Calculations on Hf₂N₂O (space group #9) with r2SCAN (remark: doubtful: two programs disagree under PBEsol) yield a formation energy of -2.51 eV/atom.
Calculations on Ta3VS10 (space group P4mm) with PBEsol (remark: doubtful: it includes the strain energy of another functional's geometry) yield a formation energy of -0.44 eV/atom.
With PBE+D3(BJ), we obtain for VZrO₄ (space group #164) a formation energy of -2.57 eV/atom.
Calculations on Pt₂CoSi₆ (space group #164) with PET-OMat-S (machine-learned potential) yield a formation energy of -0.44 eV/atom.